DFT results

crystal	space group	functional	result
ZnAu2O4	I41/amd	r²SCAN shifted to the HSE06 gap	computed onset above band gap 0.65 eV; onset of direct absorption at 10 per μm 3.63 eV; direct absorption at 589 nm 0.00 per μm; efficiency of an ideal solar cell 0.5 μm thick by direct absorption 2.4 %
Ni2GeTe	Pmmn	DFT-r2SCAN	electrons per atom (filled shells, Te 5s) 1.8; band centre from the Fermi level (filled shells, Te 5s) -12.50 eV; electrons per atom (filled shells, Te 5p) 4.2; band centre from the Fermi level (filled shells, Te 5p) -4.70 eV
PtAlTeO6	P42nm	DFT-r2SCAN	computed band gap 0.00 eV
CrFeB	Fmmm	DFT-r2SCAN	resistivity times mean free path along worst axis 50.6 ×10⁻¹⁶ Ω m²
Ba2ZnGe2	C2/m	DFT-r2SCAN	field gradient Vzz (Zn) -2.70 ×10²¹ V/m²; field gradient's asymmetry (Zn) 0.28; quadrupole coupling size (Zn) 7.96 MHz; highest NQR line (Zn) 2.35 MHz
Na3Ce2NpSe6	C2/m	DFT-HSE06	computed least direct gap 2.20 eV
Sr2MgGa3Al4	P-4m2	DFT-r2SCAN	plasma frequency 3.62 eV; rms Fermi velocity 7.41 ×10⁵ m/s; resistivity times mean free path 29.6 ×10⁻¹⁶ Ω m²; lowest plasma frequency 1.48 eV; highest plasma frequency 4.30 eV; resistivity times mean free path along best axis 21.3 ×10⁻¹⁶ Ω m²
TiAl	Cmcm	DFT-r2SCAN	volume 16.3 Å³ per atom